Simulation summary

[hybrid DFT (HSE06)] baddeleyite-type hafnium oxide, carbon interstitial, M_tot = 0 μ_B at q = 0, M_tot = 1 μ_B at q = -1, metastable state at q = -1 (remark: one charge is never the lowest (negative U); such energies were too low in their lab check): E_abs for electron photoemission to the conduction band from q = -1 (vertical) = 3.22 eV